crystal, case, functional, remark, result
"ABC-type thermal Rh ALD on Rh(111) (A = Rh(hfac)(CO)2, B = O2, C = NH3)", "doses: 10 Pa for 2 s then 100 Pa for 10 s then 100 Pa for 10 s, with 5 s purges, hfac: hexafluoroacetylacetonate", a mean-field microkinetic model on r2SCAN+rVV10//rev-vdW-DF2 (worse than guessing on published processes), "this model missed its lab check; the model has no sink for the precursor's carbon, so any that stays limits growth; the slab's lower magnetic state isn't used; no growth of Rh, with solid Rh2O3 favoured; that may be false, as this functional puts deposition too far uphill; not yet steady", net growth per cycle of rhodium at a deposition temperature of 300 °C 0.12 atoms/nm²
"RhSi thermal ALD with sequential RhF6, SiH4 and H2 pulses on Si-terminated RhSi(011) (MnP-type cell with b < a < c)", "doses: 10 Pa for 2 s then 100 Pa for 10 s then 100 Pa for 10 s, with 5 s purges", a mean-field microkinetic model on RPBE//rev-vdW-DF2 (worse than guessing on published processes), "this model missed its lab check; some by-products' volatility is assumed; saturation is unsure, as dense layers rebuild the surface; self-limited growth; the amount may depend on the film's assumed reach", net growth per cycle of rhodium at a deposition temperature of 100 °C 3.2 atoms/nm²; net growth per cycle of silicon at a deposition temperature of 100 °C 3.2 atoms/nm²; net growth per cycle of rhodium at a deposition temperature of 200 °C 6.9 atoms/nm²; net growth per cycle of silicon at a deposition temperature of 200 °C 7.5 atoms/nm²; net growth per cycle of rhodium at a deposition temperature of 300 °C 8.8 atoms/nm²; net growth per cycle of silicon at a deposition temperature of 300 °C 12 atoms/nm²